DFT results

1. Ti5NbC6 (space group P-3m1), uniaxial strain ε = +3% along [0001]: GFN1-xTB (tight binding) lowest Γ-point phonon frequency excluding acoustic modes (imaginary reported as negative) 90.99 cm-1
2. Ag3In2GaTe6 (space group C2): r²SCAN+D3(BJ)-ATM average volume per atom 32.4 Å3/atom
3. Zn6Cu (space group Fm-3m): HSE06 density of electronic states g(E) within roughly 0.2 eV on either side of the Fermi level 0.240 states/eV per atom
4. Ca2NaKBr6 (space group R3): MACE-MPA-0+D3(BJ) (machine-learned potential) formation energy -2.18 eV atom⁻¹
5. AgTaCl6 (space group R-3), -0.75% biaxial strain in the (0001) plane: HSE06 (remark: without LO-TO splitting) top zone-centre optical mode 381 cm-1
6. Zr3NbN4 (space group Pmm2): HSE06 calculated energy gap 0.00 eV
7. Ni2P (dinickel phosphide) (space group Fm-3m): HSE06 calculated energy gap 0.00 eV [experimental value: Ni2P (P-62m): band gap = 0 eV (metallic, no gap)]
8. ilmenite-type NiMnO3: r²SCAN formation energy -1.75 eV atom⁻¹